Simulation summary

SiO2(101) (α-cristobalite, single SiOH: 4.9 nm⁻²), C atom (in C8H21HfN2O2; bonded to 3 H and C; one of 2 alike) of the adsorbed product of the step O-Hf(NEtMe)3* + glycol → O-Hf(NEtMe)2(OCH2CH2OH)* + HNEtMe (earlier: Hf(NEtMe)4 binds at O-H and loses NEtMe as HNEtMe), adsorbed at a surface density of 0.61 × 10¹⁴ per cm² / PBEsol ΔSCF on r²SCAN+rVV10 geometries (remark: not checked against measurements; the product may have lower forms) / shift in C 1s binding energy from that of C bonded to 3 H and another C in tetrakis(ethylmethylamino)hafnium vapour -0.21 eV
clean (0001)-oriented α-Al2O3 surface, C atom (bonded to H and 2 C, and to Al of the surface) of intact adsorbed pyrrole, adsorbed at a surface density of 0.73 × 10¹⁴ per cm² / PBEsol ΔSCF on r²SCAN+rVV10 geometries (remark: not checked against measurements) / core-level C 1s binding-energy shift (relative to C bonded to H and 2 C in gaseous pyrrole) 0.37 eV
pristine Ru(0001), C atom (in C2H6Al; bonded to 3 H and Al, and to Ru of the surface) of the adsorbed product of the step AlMe3 → AlMe2* + Me*, adsorbed at a surface density of 0.99 × 10¹⁴ per cm² / r²SCAN ΔSCF on r²SCAN+rVV10 geometries (remark: not checked against measurements; the product may have lower forms) / C 1s core-level shift with respect to C bound to 3 H and Al in gaseous TMA, after addition of the adsorbate-free surface work function -0.84 eV / initial-state part of the C 1s shift (relative to C bonded to 3 H and Al in gaseous AlMe3, after adding the adsorbate-free surface's work function) 2.23 eV / final-state (screening) part of the C 1s shift (relative to C bonded to 3 H and Al in gaseous AlMe3, after adding the adsorbate-free surface's work function) -3.07 eV
hydroxylated m-HfO2(-111) slab with 2.3 singly coordinated and 2.3 bridge-bonded OH groups per nm² of surface, C atom (in C6H17HfN2O; bonded to 3 H and N; one of 2 alike) of the adsorbed product of the step O-Hf(NEtMe)3* + H2O → O-Hf(NEtMe)2(OH)* + HNEtMe (earlier: Hf(NEtMe)4 binds at O-H and loses NEtMe as HNEtMe), adsorbed at a surface density of 0.76 × 10¹⁴ per cm² / HSE06 ΔSCF on r²SCAN+rVV10 geometries (remark: not checked against measurements; the product may have lower forms) / C 1s core-electron binding energy (CEBE) relative to that of C with 3 H and one N as bonded neighbors in the free TEMAH molecule 0.03 eV
pristine Mo(110), C atom (in C4F4; bonded to 2 C, and to 3 Mo of the surface) of reacted hexafluorobutadiene (split into C4F4 (on Mo) and 2 × F (on Mo)), adsorbed at a surface density of 0.89 × 10¹⁴ per cm² / RPBE ΔSCF on r²SCAN+rVV10 geometries (remark: not checked against measurements; other products may be lower) / core-level C 1s binding-energy shift (relative to C bonded to 2 C and F in gaseous C4F6, after adding the adsorbate-free surface's work function) -5.72 eV
pristine Ir(111), C atom (in C14H17Ru; bonded to 3 H and C; 3.3 Å above the adsorbate-free surface's top heavy atom) of reacted Ru(EtCp)2 (split into C14H17Ru (on Ir) and H (on Ir)), adsorbed at a surface density of 0.98 × 10¹⁴ per cm² / RPBE ΔSCF on r²SCAN+rVV10 geometries (remark: not checked against measurements; other products may be lower) / core-level C 1s binding-energy shift (relative to C bonded to 3 H and C in gaseous Ru(EtCp)2, after adding the adsorbate-free surface's work function) -0.55 eV